Within r2SCAN, Ca₂Mg₃Ag (P6₃/mmc, no. 194) is found to have a unit cell dimension a of 6.099 Å and a unit cell dimension c of 9.669 Å.
Within HSE06, neutral Si_Ge (4-fold site) in ordered SnGe₁.₅Si₀.₅N₄ (Imm2, no. 44) (28-atom host supercell) is found to have a theoretical largest gap near E_F of 2.242 eV and a theoretical occupied-unoccupied gap of 2.242 eV.